First-principles data

Task: estimate the PBEsol result for MoO3 (Pm-3m).
Answer: bulk modulus 226 GPa

Task: estimate the MACE-MPA-0 (machine-learned potential) result for TiBiRu2O6 (R3) (remark: doubtful: the cell and its end members may not have kept one structure).
Answer: energy of mixing from BiRuO3 and TiRuO3 in the R3c structure 56.12 meV/atom